DFT results

Within DFT-HSE06, AuMg2Pd4Sb (R-3m) is found to have a theoretical band gap E_g of 0.00 eV.

Within r2SCAN+rVV10 shifted to the HSE06 gap, Cl6PbTlTm (P-31c) is found to have a refractive index at 589 nm (E ⊥ c) of 1.93 and a refractive index at 589 nm for light polarized along c of 1.87.